Calculated properties

According to r2SCAN, B-type Tb2O3 has an electron Frohlich coupling of 3.17, an electron polaron binding of 198 meV, an electron polaron mass of 2.2 m_e, a hole Frohlich coupling of 5.31, a hole polaron binding of 340 meV and a mean longitudinal polar phonon of 59 meV.
At the r²SCAN+rVV10 and r²SCAN level, Nb3TeI7 in P3m1 shows an electron Frohlich coupling of 0.447, an electron polaron binding of 7.7 meV, an electron polaron mass of 1.0 m_e, a hole Frohlich coupling of 0.731, a hole polaron binding of 13 meV and a hole polaron mass of 3.0 m_e.
At the r2SCAN level, LiBeP in P4/nmm shows an electron Frohlich coupling of 0.638, an electron polaron binding of 34 meV, an electron polaron mass of 0.38 m_e, a hole Frohlich coupling of 0.791, a hole polaron binding of 43 meV and a hole polaron mass of 0.48 m_e.
According to r2SCAN, AgAlSeS in I2_12_12_1 has an electron Frohlich coupling of 0.511, an electron polaron binding of 18 meV, an electron polaron mass of 0.23 m_e, a hole Frohlich coupling of 1.17, a hole polaron binding of 42 meV and a hole polaron mass of 1.4 m_e.
According to r2SCAN, ordered Ge0.75Si0.25O2 in P3_221 has an electron Frohlich coupling of 1.71, an electron polaron binding of 132 meV, an electron polaron mass of 0.64 m_e and a mean longitudinal polar phonon of 76 meV.
According to r²SCAN+rVV10 and r²SCAN, ordered Mg0.5Cd0.5SnAs2 in I-4 has an electron Frohlich coupling of 0.076, an electron polaron binding of 2.2 meV, an electron polaron mass of 0.051 m_e, a hole Frohlich coupling of 0.189, a hole polaron binding of 5.4 meV and a mean longitudinal polar phonon of 28 meV.
According to r²SCAN+rVV10 and r²SCAN, CdAlCl4 in P-1 has an electron Frohlich coupling of 3.54, an electron polaron binding of 81 meV, an electron polaron mass of 1.7 m_e and a mean longitudinal polar phonon of 22 meV.
According to r2SCAN, Pb2YSbO6 in C2/c has an electron Frohlich coupling of 2.04, an electron polaron binding of 102 meV, an electron polaron mass of 0.67 m_e and a mean longitudinal polar phonon of 49 meV.
According to r2SCAN, ZnO in P6_3mc has an electron Frohlich coupling of 0.700, an electron polaron binding of 49 meV, an electron polaron mass of 0.21 m_e and a mean longitudinal polar phonon of 69 meV.
According to r²SCAN+rVV10 and r²SCAN, CsCl-type KCl has an electron Frohlich coupling of 3.47, an electron polaron binding of 96 meV, an electron polaron mass of 0.85 m_e, a hole Frohlich coupling of 7.42 and a mean longitudinal polar phonon of 26 meV.
At the r2SCAN level, VRhSn in F-43m shows an electron Frohlich coupling of 0.152, an electron polaron binding of 5.0 meV, an electron polaron mass of 0.42 m_e and a mean longitudinal polar phonon of 33 meV.
At the r2SCAN level, alpha-PbO2-type GeO2 shows an electron Frohlich coupling of 1.04, an electron polaron binding of 93 meV, an electron polaron mass of 0.30 m_e, a hole Frohlich coupling of 3.64, a hole polaron binding of 341 meV and a mean longitudinal polar phonon of 88 meV.
According to r²SCAN+rVV10 and r²SCAN, BaSeS3 in Pnma has an electron Frohlich coupling of 1.65, an electron polaron binding of 38 meV, an electron polaron mass of 0.91 m_e and a mean longitudinal polar phonon of 22 meV.
At the r²SCAN+rVV10 and r²SCAN level, BaY2S4 in Pnma shows an electron Frohlich coupling of 1.58, an electron polaron binding of 61 meV, an electron polaron mass of 0.72 m_e, a hole Frohlich coupling of 2.23, a hole polaron binding of 88 meV and a hole polaron mass of 1.8 m_e.
At the r2SCAN level, olivine-type Na2ZnCl4 shows an electron Frohlich coupling of 2.82, an electron polaron binding of 89 meV, an electron polaron mass of 0.83 m_e, a hole Frohlich coupling of 6.70 and a mean longitudinal polar phonon of 30 meV.
At the r2SCAN level, LuYO3 in P6_3/mmc shows an electron Frohlich coupling of 2.41, an electron polaron binding of 138 meV, an electron polaron mass of 0.71 m_e, a hole Frohlich coupling of 4.14, a hole polaron binding of 248 meV and a mean longitudinal polar phonon of 55 meV.
According to r2SCAN, Sr3Ge2B6O16 in P-1 has an electron Frohlich coupling of 2.89, an electron polaron binding of 181 meV, an electron polaron mass of 1.1 m_e, a hole Frohlich coupling of 10.3 and a mean longitudinal polar phonon of 60 meV.
At the r2SCAN level, BaSr2Si3O9 in P-1 shows an electron Frohlich coupling of 3.24, an electron polaron binding of 150 meV, an electron polaron mass of 0.91 m_e, a hole Frohlich coupling of 10.8 and a mean longitudinal polar phonon of 44 meV.
According to r²SCAN+rVV10 and r²SCAN, Ge3As2P in C2/m has an electron Frohlich coupling of 0.071, an electron polaron binding of 2.1 meV, an electron polaron mass of 0.41 m_e, a hole Frohlich coupling of 0.094, a hole polaron binding of 2.9 meV and a hole polaron mass of 0.35 m_e.
At the r2SCAN level, LuBiO3 in C2/c shows an electron Frohlich coupling of 2.57, an electron polaron binding of 119 meV, an electron polaron mass of 1.1 m_e and a mean longitudinal polar phonon of 44 meV.
At the r2SCAN level, Ca(PF6)F in P-1 shows an electron Frohlich coupling of 4.49, an electron polaron binding of 251 meV, an electron polaron mass of 2.0 m_e, a hole Frohlich coupling of 37.1 and a mean longitudinal polar phonon of 52 meV.
At the r²SCAN+rVV10 and r²SCAN level, tetragonal BiOCl in P4/nmm shows an electron Frohlich coupling of 1.76, an electron polaron binding of 70 meV, an electron polaron mass of 0.50 m_e, a hole Frohlich coupling of 3.25, a hole polaron binding of 131 meV and a hole polaron mass of 2.6 m_e.
According to r²SCAN+rVV10 and r²SCAN, BS in P-3m1 has an electron Frohlich coupling of 0.114, an electron polaron binding of 9.7 meV, an electron polaron mass of 0.46 m_e, a hole Frohlich coupling of 0.151, a hole polaron binding of 13 meV and a hole polaron mass of 0.65 m_e.
At the r2SCAN level, Li2SnS3 in C2/c shows an electron Frohlich coupling of 2.18, an electron polaron binding of 95 meV, an electron polaron mass of 1.6 m_e and a mean longitudinal polar phonon of 43 meV.
According to r²SCAN+rVV10 and r²SCAN, C10H12O14Y2 in P-1 has an electron Frohlich coupling of 24.6, a hole Frohlich coupling of 8.05 and a mean longitudinal polar phonon of 48 meV.
At the r2SCAN level, SrGa2As2O7 in R32 shows an electron Frohlich coupling of 6.18 and a mean longitudinal polar phonon of 41 meV.
At the r²SCAN+rVV10 and r²SCAN level, K2GeSe3 in P-1 shows an electron Frohlich coupling of 3.23, an electron polaron binding of 67 meV, an electron polaron mass of 2.6 m_e, a hole Frohlich coupling of 4.08, a hole polaron binding of 88 meV and a hole polaron mass of 6.8 m_e.
At the r²SCAN+rVV10 and r²SCAN level, CsH in Cmcm shows an electron Frohlich coupling of 1.66, an electron polaron binding of 152 meV, an electron polaron mass of 0.61 m_e and a mean longitudinal polar phonon of 89 meV.
At the r2SCAN level, YGaTeO6 in P-31c shows an electron Frohlich coupling of 1.98, an electron polaron binding of 138 meV, an electron polaron mass of 0.72 m_e and a mean longitudinal polar phonon of 68 meV.
At the r2SCAN level, KYHP3O10 in P-1 shows an electron Frohlich coupling of 3.11, an electron polaron binding of 184 meV, an electron polaron mass of 1.0 m_e, a hole Frohlich coupling of 9.79 and a mean longitudinal polar phonon of 57 meV.
At the r2SCAN level, BaAl2Ge2O8 in C2/c shows an electron Frohlich coupling of 3.04, an electron polaron binding of 144 meV, an electron polaron mass of 0.85 m_e and a mean longitudinal polar phonon of 45 meV.
According to r2SCAN, Li2SrSiO4 in P3121 has an electron Frohlich coupling of 2.73, an electron polaron binding of 187 meV, an electron polaron mass of 1.1 m_e, a hole Frohlich coupling of 7.01 and a mean longitudinal polar phonon of 66 meV.